Simulation summary

formula	functional	remark	computed optical gap E_opt from Tauc extrapolation [eV]	refractive index at 633 nm
melt-quenched amorphous Al0.59Zr0.17Ti0.16Sr0.08O1.63	r²SCAN with HSE06's shift	a learned potential made the glass	4.49	1.883
amorphous Sr40Ta38Hf22 oxide	r²SCAN with HSE06's shift	a learned potential made the glass	5.29	1.923